DD-RSH-CAM gives Pb-site Ti in rock-salt PbSe (remark: this charge state isn't settled) a distance from the Ti atom to its nearest neighbour, Se (charge +1) of 2.62 Å and a displacement of the Ti atom from the lattice site (charge +1) of 0.00 Å.